At the r²SCAN level, LiAuNb (space group Cmme) shows a maximum distance from Nb to its first-shell neighbors of 3.054 Å.
According to r²SCAN, CrNb6 (space group C2/m) (ε_[100] = +1%, uniaxial) has a maximum distance from Nb to its first-shell neighbors of 3.391 Å and an average transverse strain of -0.455 %.